HSE06 gives Pt4MoNb in No. 47 an energy of formation of -0.64 eV per atom.